Computed values

Task: estimate the r²SCAN+rVV10 result for Ru-99 Moessbauer spectrometry of tetragonal LaRuGeO (P4/nmm).
Answer: isomer shift against Ru metal (Ru) -0.50 mm/s, quadrupole coupling (Ru) 0.66 mm/s, field gradient Vzz (Ru) 8.57 ×10²¹ V/m² and field gradient's asymmetry (Ru) 0.00

Q: What does r2SCAN meta-GGA give for orthorhombic BaMg$_4$Zn (Pmma)?
A: The interband ε2 (0.5 eV) is 65, the interband ε2 (0.75 eV) is 35, the interband ε2 (1 eV) is 34, the interband ε2 (1.25 eV) is 37, the interband ε2 (1.5 eV) is 27 and the interband ε2 (2 eV) is 22.

Task: estimate the r2SCAN meta-GGA result for tetragonal MgPt$_6$Sn (P4/mmm).
Answer: reflectance (450 nm) 65 %, reflectance (550 nm) 63 %, reflectance (633 nm) 60 % and reflectance (650 nm) 60 %

Task: estimate the r²SCAN+rVV10 shifted to the HSE06 gap result for monoclinic CoTa$_2$S$_6$ (C2/m).
Answer: refractive index at 589 nm (at 17° from b) 2.75, refractive index at 589 nm (at 11° from a) 3.21 and refractive index at 589 nm (at 40° from c) 3.69

Task: estimate the HSE06 hybrid DFT result for rhombohedral Rb$_2$U$_3$SnS$_8$ (R3m).
Answer: calculated band gap 2.15 eV

Q: What does r2SCAN meta-GGA give for CaMgAg4In2 (R-3m)?
A: The field gradient Vzz (Ca) is -0.32 ×10²¹ V/m², the field gradient's asymmetry (Ca) is 0.00, the quadrupole coupling size (Ca) is 0.320 MHz, the highest NQR line (Ca) is 0.069 MHz, the field gradient Vzz (Mg) is -0.07 ×10²¹ V/m² and the field gradient's asymmetry (Mg) is 0.00.

Q: What does r2SCAN meta-GGA give for monoclinic Li$_2$ZnSnO$_4$ (Pc)?
A: The electron mass (at 5° from a) is 0.38 m_e, the electron mass (along b) is 0.40 m_e and the electron mass (at 5° from the normal to the ab plane) is 0.42 m_e.

Q: What does r²SCAN+rVV10 give for Sn2WO5 (P21/c)?
A: The electrons per atom (filled shells, Sn 5s) is 1.6, the band centre from the valence band top (filled shells, Sn 5s) is -3.75 eV, the electrons per atom (filled shells, Sn 5p) is 1.1, the band centre from the valence band top (filled shells, Sn 5p) is -3.05 eV, the electrons per atom (filled shells, W 5d) is 3.1 and the band centre from the valence band top (filled shells, W 5d) is -5.16 eV.

Q: What does r2SCAN meta-GGA give for La4CoNi (P21/m)?
A: The states at the Fermi level is 0.83 per eV per atom.

Q: What does r²SCAN+rVV10 shifted to the HSE06 gap give for triclinic C$_{12}$H$_{44}$Cl$_6$N$_6$O$_4$ (P$\bar{1}$)?
A: The onset of direct absorption at 1 per μm is 6.85 eV, the calculated onset above band gap is 0.12 eV, the onset of direct absorption at 10 per μm is 7.34 eV, the direct absorption at 589 nm is 0.00 per μm and the efficiency of an ideal solar cell 0.5 μm thick by direct absorption is 0.0 %.

Q: What does HSE06 hybrid DFT give for monoclinic LaCoO$_3$ (C2/c)?
A: The calculated least direct gap is 3.78 eV and the calculated band gap with spin-orbit coupling is 3.64 eV.
When LaCoO3 (perovskite, R-3c) is measured, the band gap is 0.5 eV (low-spin state, t2g to eg gap).

Q: What does r2SCAN meta-GGA give for tetragonal Sc$_3$RuZn$_2$ (P4/mmm)?
A: The interband ε2 (0.5 eV) is 8.7, the interband ε2 (0.75 eV) is 5.1, the interband ε2 (1 eV) is 7.5, the interband ε2 (1.25 eV) is 15, the interband ε2 (1.5 eV) is 14 and the interband ε2 (2 eV) is 17.

Task: estimate the r2SCAN meta-GGA result for La4SiN2 (Cmcm).
Answer: absorption of a small sphere in water (400 to 700 nm) 17 μm²/μm³ and absorption of a small sphere in water (700 to 1350 nm) 6.5 μm²/μm³

Task: estimate the r²SCAN+rVV10 result for monoclinic SnGeS$_4$ (C2/m).
Answer: electron mass (along b) 0.38 m_e, electron mass (at 12° from c) 0.45 m_e and electron mass (at 12° from the normal to the bc plane) 2.2 m_e

Q: What does r²SCAN with spin–orbit coupling give for orthorhombic Li$_4$AgCrCl$_8$ (Cmmm)?
A: The magnetic anisotropy constant is 0.011 MJ/m³, the magnetic anisotropy energy is 0.020 meV per magnetic atom and the spin magnetisation is 0.13 T.

Task: estimate the r2SCAN meta-GGA result for trigonal Ti$_3$NbIn$_2$C$_2$ (P3m1) (remark: metallic, and in good metals electrons carry most of the heat).
Answer: bulk over shear modulus 1.39, longitudinal sound speed 6.57 km/s, transverse sound speed 3.98 km/s, mean sound speed 4.40 km/s, Debye temperature 529 K and minimum lattice thermal conductivity 1.3 W/(m K)

Task: estimate the r2SCAN meta-GGA result for ScNiGa3 (Pnma).
Answer: reflectance (450 nm) 54 %, reflectance (550 nm) 49 %, reflectance (633 nm) 53 % and reflectance (650 nm) 54 %

Q: What does r2SCAN meta-GGA give for tetragonal Ag$_2$TaNbO$_6$ (P4/mmm)?
A: The mean Bader basin volume (Ag) is 17.2 Å³, the mean Bader basin volume (Ta) is 8.8 Å³, the mean Bader basin volume (Nb) is 8.7 Å³ and the mean Bader basin volume (O) is 12.0 Å³.

Q: What does r²SCAN+rVV10 give for C12H18N2O3S (P-1)?
A: The field gradient Vzz (S) is 2.62 ×10²¹ V/m², the field gradient's asymmetry (S) is 0.38, the quadrupole coupling size (S) is 4.40 MHz and the highest NQR line (S) is 2.25 MHz.

Q: What does r2SCAN meta-GGA give for tetragonal V$_3$Rh$_2$Pt (P4/mmm)?
A: The shear modulus is 108 GPa, the Young's modulus is 281 GPa, the Poisson ratio is 0.30, the density is 11.2 g/cm³, the hydrostatic bulk modulus is 232 GPa and the universal anisotropy index is 1.0.

Task: estimate the r²SCAN+rVV10 result for tetragonal FrKTe$_4$ (P4/mmm).
Answer: field gradient Vzz (Fr) -30.5 ×10²¹ V/m², field gradient's asymmetry (Fr) 0.00, field gradient Vzz (K) -1.37 ×10²¹ V/m², field gradient's asymmetry (K) 0.00, quadrupole coupling size (K) 2.00 MHz and highest NQR line (K) 1.00 MHz

Q: What does r²SCAN+rVV10 give for K3Er2ScSe6 (C2/m)?
A: The energy of formation is -1.99 eV/atom.

Q: What does r²SCAN shifted to the HSE06 gap give for monoclinic VMo$_2$S$_4$ (C2/c)?
A: The calculated onset above band gap is 0.09 eV, the onset of direct absorption at 10 per μm is 1.48 eV, the direct absorption at 589 nm is 28 per μm and the efficiency of an ideal solar cell 0.5 μm thick by direct absorption is 30.8 %.

Task: estimate the r²SCAN+rVV10 shifted to the HSE06 gap result for monoclinic CsB$_5$O$_6$(OH)$_4$·2H$_2$O (C2/c).
Answer: refractive index at long wavelengths 1.49, electronic permittivity 2.23, refractive index at 589 nm 1.50, birefringence at long wavelengths 0.056, birefringence at 589 nm 0.058 and Abbe number 86

Task: estimate the r2SCAN meta-GGA result for cubic YRu$_4$Sb$_{12}$ (Im$\bar{3}$).
Answer: calculated band gap 0.00 eV

Task: estimate the r2SCAN meta-GGA result for cubic HfFe$_4$Zn (F$\bar{4}$3m).
Answer: calculated band gap 0.00 eV

Task: estimate the r²SCAN+rVV10 result for monoclinic Sr$_5$YS$_6$ (C2/m).
Answer: plasma frequency 2.67 eV, rms Fermi velocity 5.85 ×10⁵ m/s, resistivity times mean free path 41.1 ×10⁻¹⁶ Ω m², lowest plasma frequency 2.53 eV, highest plasma frequency 2.90 eV and resistivity times mean free path along best axis 35.1 ×10⁻¹⁶ Ω m²

Q: What does r²SCAN+rVV10 give for triclinic Cs$_4$PdP$_2$S$_8$ (P$\bar{1}$)?
A: The electron mass (at 2° from [10−1]) is 1.4 m_e and the electron mass (at 20° from [101]) is 25 m_e.

Task: estimate the r2SCAN meta-GGA result for tetragonal TiTa$_4$Mo$_5$ (P4/mmm).
Answer: volume 16.4 Å³/atom

Q: What does r²SCAN+rVV10 give for monoclinic C$_6$H$_6$CuIN$_2$O (P2$_1$/c)?
A: The electron density of states mass is 15 m_e, the effective density of conduction states at 300 K is 1.5e+21 per cm³, the distance to the next conduction band is 0.00 eV, the hole mass is 1.4 m_e, the hole density of states mass is 4.8 m_e and the effective density of valence states at 300 K is 2.7e+20 per cm³.

Q: What does r²SCAN+rVV10 give for C17H14Cl2N2O2 (P-1)?
A: The mean Bader charge (C) is 0.21 e, the mean Bader charge (H) is 0.15 e, the mean Bader charge (O) is -1.21 e, the mean Bader charge (N) is -1.33 e and the mean Bader charge (Cl) is -0.25 e.

Q: What does r2SCAN meta-GGA give for Ti3Co4Sn (P4/mmm)?
A: The unscreened plasma energy of free electrons is 2.79 eV, the least unscreened plasma energy over polarisations is 2.61 eV, the lowest plasmon is 15.46 eV, the sunlight absorbed by an opaque piece is 49 %, the daylight through a 10 nm film is 14 % and the width of hyperbolic range is 0.00 eV.